Computed values

V_O in amorphous In-Ga-Zn-O (In:Ga:Zn = 3:1:2 at. ratio) (number of atoms: 168, sample index: 6, Fermi level: CBM, reference: ½O₂) was studied in HSE06 (remark: a learned potential made the glass; not checked against measurements; corrected for the glass's own relaxation), where its ΔE_f of the most stable configuration among the sites, q = 0 equals 2.38 eV. Within harmonic transition-state theory on RPBE//rev-vdW-DF2, the decomposition of surface-bound CO₂ to surface-bound CO and O on Rh(111) already carrying 6.0 O adatoms per nm² (1.01 nm² of surface per periodic cell) (remark: the barrier may be too high, as the path starts above the reactants' lowest state) is found to have a log10 of the reverse reaction rate per site in s⁻¹ at unit coverages and 300 °C of 0.5 and a common logarithm of the reaction probability per surface collision from the gas phase at 300 °C, layer blocking not included of -20.0. Within HSE06, Ti,C-codoped wurtzite Al₀.₇₅Sc₀.₂₅N with 8.33% of the cation sites occupied by Ti and 8.33% of the anion sites by C (cell and ions relaxed to zero stress, one Al₃₂Sc₁₂Ti₄C₄N₄₄ SQS cell, single ferroelectric domain) (remark: not checked against measurements) is found to have an elastic constant C11 of 321 GPa, an elastic constant C12 of 154 GPa, an elastic constant C13 of 132 GPa, an elastic constant C33 of 218 GPa and an elastic constant C44 of 110 GPa. the gas-phase reaction HfCl3(NHiPr) → HfHCl3 + HN=CMe2 was studied in ωB97M-V//PBE0-D3(BJ) (remark: not checked against measurements; the saddle lies below the separated products), where its one-step enthalpic barrier at 298 K equals 149.3 kJ/mol, its single-step barrier height in Gibbs free energy at 298 K and 1 bar equals 152 kJ/mol, its single-step barrier height in Gibbs free energy at 500 K and 1 bar equals 152 kJ/mol and its single-step barrier height in Gibbs free energy at 700 K and 1 bar equals 153 kJ/mol.